First-principles data

At the r2SCAN+SOC level, I$_{4}$Nb [No. 36] shows a valence-band spin splitting of 0.00 meV and a conduction-band spin splitting of 6 meV. At the HSE06 hybrid DFT level, F$_{6}$MgRb$_{2}$Zn [No. 225] shows a calculated bandgap of 8.25 eV. At the r2SCAN+U+rVV10 level, Cl$_{6}$FeTh [No. 15] shows a V/N of 28.0 A^3/atom. At the HSE06 hybrid DFT level, AgAlSeTe [No. 9] shows a calculated bandgap of 2.14 eV. According to r2SCAN meta-GGA, AlNiTa$_{4}$ [No. 124] has an ε″ (interband, 3 eV) of 17 and an ε″ (interband, 5 eV) of 11. According to r2SCAN meta-GGA, L21 Fe$_{2}$GaNb has a max. atomic-sphere spin moment m$_{s}$ of 2.21 μB. At the r2SCAN meta-GGA level, Co$_{5}$Fe [No. 164] shows a ρλ along the worst axis of 7.25 ×10⁻¹⁶ Ω m² and a transport spin polarisation of 58 %. According to r2SCAN meta-GGA, Al$_{2}$Pt$_{3}$Zn [No. 123] has a shear modulus μ of 58.3 GPa, a Young's modulus E of 159 GPa, a ν of 0.37, a theoretical density of 13.6 g cm⁻³, a bulk modulus of elasticity of 200 GPa and a universal anisotropy index A^U of 0.55. According to r2SCAN+rVV10, KSe$_{3}$Tl [No. 36] has a minimum Se–Se interatomic distance of 2.40 Å, a closest Tl–Se contact distance of 3.21 Å and a closest K–Se contact distance of 3.26 Å. According to r2SCAN meta-GGA, Ag$_{4}$In$_{3}$Mg$_{2}$ [No. 166] has a reflectance dip wavelength of 660 nm and a reflectance at the dip of 64 %. According to r2SCAN meta-GGA, CuNaSe$_{5}$Zr$_{2}$ [No. 63] has a CBM effective mass of 0.76 m_0. At the r2SCAN meta-GGA level, CuF$_{6}$K$_{2}$Rb [No. 14] shows an energy above hull (E$_{hull}$) of 27 meV/atom, a cohesive energy of 3.71 eV per atom and a theoretical density of 3.36 g cm⁻³. At the r2SCAN meta-GGA level, Ag$_{3}$Al$_{4}$Ga [No. 31] shows a V/N of 17.4 A^3/atom. According to r2SCAN meta-GGA, Ni$_{2}$Sc$_{5}$Si [No. 140] has an optical reflectivity R at 450 nm of 47 %, an optical reflectivity R at 550 nm of 51 %, an optical reflectivity R at 633 nm of 56 % and an optical reflectivity R at 650 nm of 57 %. According to r2SCAN meta-GGA, WRu3 [Pm-3m] has a real part of the relative permittivity at 633 nm of -7.1 and an optical dielectric constant (imaginary part, 633 nm) of 38. According to HSE06 hybrid DFT, C$_{30}$H$_{22}$N$_{8}$O$_{2}$ [No. 2] has a calculated min. direct gap of 2.56 eV and a calculated E$_{g}$ (with SOC) of 2.52 eV. According to r2SCAN+rVV10, BrCl$_{3}$Zr$_{2}$ [No. 187] has an elastic stiffness C11 of 139 GPa, an elastic stiffness C12 of 26.9 GPa, an elastic stiffness C13 of 10.4 GPa, an elastic stiffness C33 of 40.4 GPa and an elastic stiffness C44 of 8.5 GPa. At the r2SCAN+rVV10 level, As$_{8}$La$_{5}$Y$_{3}$ [No. 166] shows an optical reflectivity R at 450 nm of 34 %, an optical reflectivity R at 550 nm of 33 %, an optical reflectivity R at 633 nm of 35 % and an optical reflectivity R at 650 nm of 35 %. At the r2SCAN meta-GGA level, BaGa$_{2}$MgRh [No. 123] shows a ρλ along the worst axis of 29.9 ×10⁻¹⁶ Ω m² and a transport spin polarisation of 30 %. At the r2SCAN meta-GGA level, PbTh [No. 141] shows a real part of the relative permittivity at 633 nm of -1.7 and an optical dielectric constant (imaginary part, 633 nm) of 22. According to r2SCAN meta-GGA, Fe$_{2}$La$_{2}$S$_{5}$ [No. 36] has a CBM effective mass of 3.50 m_0. According to HSE06 hybrid DFT, AgORb [No. 139] has a calculated min. direct gap of 2.85 eV and a calculated E$_{g}$ (with SOC) of 2.85 eV. At the r2SCAN meta-GGA level, Mg6Pd7Al16 [Fm-3m] shows an optical reflectivity R at 450 nm of 59 %, an optical reflectivity R at 550 nm of 63 %, an optical reflectivity R at 633 nm of 66 % and an optical reflectivity R at 650 nm of 67 %. According to r2SCAN meta-GGA, O$_{3}$SeSr [No. 11] has a bulk modulus B$_{0}$ of 58 GPa.